Crystal; Space group; System; Functional; Remark; Result
wurtzite Al0.75Sc0.25N in which Be replaces 2.08% of the cations and O replaces 2.08% of the anions; -; stress-free, one quasi-random Al35Sc12BeN47O cell; r²SCAN+rVV10; -; "ρ 3.350 g/cc; effective IR-active phonon frequency for E ⊥ c 627 cm-1; effective polar phonon frequency for E ∥ c 517 cm-1"
LaOs4As12; Im-3; r2SCAN structure; PBEsol; -; average carrier speed at the Fermi level 2.81 ×10⁵ m/s
the gas-phase reaction NbH3Cp2 → NbH2Cp2 + H; -; -; PBE0-D3(BJ); not checked against measurements; "298 K enthalpy of reaction 246.2 kJ/mol; ΔrS(298 K, 1 bar) 123 J/(mol K)"
BeO (beryllium oxide); P63mc; glide on (0001) with slip vector 1/3[1-100], in the glide set; r²SCAN; -; magnitude of the slip displacement vector 1.554 Å
AlN(0001), with NH2 on three in four of the top Al atoms and NH3 on the rest; -; "F atom (bonded to Al of the surface; accepting 2 H bonds from N) of reacted HF (split into F (on Al) and H (on N)), coverage 1.00 per nm²"; PBEsol ΔSCF on r²SCAN+rVV10 geometries; "not checked against measurements; the slab has an unscreened polarization field; other products may be lower"; chemical shift ΔEb of the fluorine 1s binding energy relative to fluorine bonded to hydrogen in HF vapour -5.40 eV
Ir(111) with one fcc-bound O atom per four top-layer Ir atoms (2×2 periodicity); -; N atom (bonded to 2 H, and to 2 Ir of the surface) of intact adsorbed NH2, coverage 0.98 per nm²; r²SCAN on r²SCAN+rVV10 geometries; -; "initial-state Bader charge of N (no core hole) -1.08 e; q_Bader(N) with the core hole (hole charge included) -1.17 e; adsorbate Bader electron gain in the core-hole state (overstates charge transfer) 0.69"
unsupported (111) nanosheet comprising 4 cationic layers of orthorhombic Pca21-Hf0.5Zr0.5O2; -; polar axis c, Hf and Zr in alternate planes, 1×2 cell, with 1 × (O²⁻ added on the positive face and O²⁻ taken off on the negative face) per 91 Å² cell; r²SCAN+rVV10; not checked against measurements; "avg. cation Bader charge, cation layer no. 1 from positive polar face 2.63 e; avg. cation Bader charge, cation layer no. 2 from positive polar face 2.66 e; avg. cation Bader charge, cation layer no. 3 from positive polar face 2.68 e; avg. cation Bader charge, cation layer no. 4 from positive polar face 2.64 e"
beta-Ga2O3; C2/m; Fe on Ga's site, on the Ga site with 6 O neighbours at a mean 2.00 Å, net spin 4 μB at charge +1 and 5 μB at charge 0; r²SCAN; the spin is unsure; "configuration coordinate displacement ΔQ for the +1/0 transition 1.97 amu^½ Å; maximum ionic displacement between the +1 and 0 charge states 0.16 Å"
dissociation step *CC(C)O → *CCO + *C on the (110) facet of Mo; -; -; rev-vdW-DF2; -; "dTS(C–C) of the breaking bond 1.89 Å; magnitude of the imaginary vibrational wavenumber at the saddle point, slab kept rigid 385 cm-1; net charge on the adsorbate at the saddle point (Bader partitioning) -2.03 e; ZPE(TS) − ZPE(reactant state) -0.05 eV"
gas-phase VOCl3 fragmenting into VOCl2 and atomic chlorine; -; -; ωB97M-V//ωB97X-D3(BJ); "not checked against measurements; unsure, as CCSD(T) disagrees"; bond dissociation energy at 0 K 3.02 eV
LaOs2Si2; I4/mmm; -; RPBE + Boltzmann transport; the same calculation in r2SCAN missed its lab check; "phonon-limited electrical resistivity along a at 373 K 34.9 uOhm cm; phonon-limited electrical resistivity along c at 373 K 15.9 uOhm cm; ρph,avg at 373 K (average over directions) 25.0 uOhm cm"
W (tungsten); Im-3m; in uniaxial strain normal to (110), lateral lattice held; r²SCAN; -; "volumetric strain at a tensile strain of 1.2% 1.2 %; volumetric strain at a tensile strain of 3% 3.0 %; volumetric strain at a tensile strain of 6% 6.0 %; volumetric strain at a tensile strain of 9% 9.0 %; volumetric strain at a tensile strain of 12% 12.0 %; volumetric strain at a tensile strain of 15% 15.0 %"